First-principles data

r²SCAN+rVV10 with independent particles and HSE06's gap, at long wavelengths predicts that Pb3CN2S2 in #12 (gap: HSE06, wavelength: 589, thickness: 500) has an independent-particle refractive index in the long-wavelength limit of 2.91 and a static birefringence Δn (IPA) of 0.370. r²SCAN with independent particles and G0W0's gap, at long wavelengths predicts that NbNaTe2 in #160 (gap: G0W0, wavelength: 1064, thickness: 500) has an independent-particle refractive index in the long-wavelength limit of 3.67 and a static birefringence Δn (IPA) of 0.893. r²SCAN+rVV10 with independent particles and r²SCAN+rVV10's gap, at long wavelengths predicts that VLiO3 in #161 (gap: own, wavelength: 589, thickness: 500) has an independent-particle refractive index in the long-wavelength limit of 2.58 and a static birefringence Δn (IPA) of 0.381. r²SCAN with independent particles and HSE06's gap, at long wavelengths gives CsBrF in #139 (gap: HSE06, wavelength: 589, thickness: 500) an independent-particle refractive index in the long-wavelength limit of 1.75 and a static birefringence Δn (IPA) of 0.549. r²SCAN+rVV10 with independent particles and HSE06's gap, at long wavelengths predicts that NbTaTe2I2 in #8 (gap: HSE06, wavelength: 1064, thickness: 500) has an independent-particle refractive index in the long-wavelength limit of 3.51 and a static birefringence Δn (IPA) of 0.158. r²SCAN+rVV10 with independent particles and HSE06's gap, at long wavelengths predicts that Pb2O4C in #19 (gap: HSE06, wavelength: 589, thickness: 500) has an independent-particle refractive index in the long-wavelength limit of 2.09 and a static birefringence Δn (IPA) of 0.135. r²SCAN+rVV10 with independent particles and HSE06's gap, at long wavelengths predicts that monoclinic GaTe in C2/m (gap: HSE06, wavelength: 589, thickness: 500) has an independent-particle refractive index in the long-wavelength limit of 2.99 and a static birefringence Δn (IPA) of 0.073. r²SCAN+rVV10 with independent particles and HSE06's gap, at long wavelengths predicts that LuLi3F6 in #146 (gap: HSE06, wavelength: 589, thickness: 500) has an independent-particle refractive index in the long-wavelength limit of 1.45 and a static birefringence Δn (IPA) of 0.010. r²SCAN with independent particles and G0W0's gap, at long wavelengths gives SnCa3NaSb in #31 (gap: G0W0, wavelength: 700, thickness: 500) an independent-particle refractive index in the long-wavelength limit of 3.19 and a static birefringence Δn (IPA) of 0.073. r²SCAN+rVV10 with independent particles and HSE06's gap, at long wavelengths predicts that PtK2P2 in #63 (gap: HSE06, wavelength: 589, thickness: 500) has an independent-particle refractive index in the long-wavelength limit of 2.92 and a static birefringence Δn (IPA) of 0.893. r²SCAN with independent particles and HSE06's gap, at long wavelengths gives TiCuRbTe3 in #52 (gap: HSE06, wavelength: 589, thickness: 50) an independent-particle refractive index in the long-wavelength limit of 2.66 and a static birefringence Δn (IPA) of 0.338. r²SCAN with independent particles and r²SCAN's gap, at long wavelengths predicts that Sr3WN4 in P-421c (gap: own, wavelength: 589, thickness: 500) has an independent-particle refractive index in the long-wavelength limit of 2.41 and a static birefringence Δn (IPA) of 0.054.